Calculated properties

## monoclinic GeI₂Cl₂ [C2/c, No. 15], (112) surface plane
r2SCAN+rVV10 results
surface energy: 0.1 J/m2